Ta (space group Fm3̄m) / spline MEAM (force field) / energy relative to the Cccm structure: 43.47 meV/atom